{"compound": "BaF6Th", "space_group": "P-6m2, #187", "method": "r2SCAN", "magnetization M [μ_B/atom]": 0.00}
{"compound": "AuCl3KRb3", "space_group": "Amm2, #38", "method": "r2SCAN+rVV10", "magnetization M [μ_B/atom]": 0.00}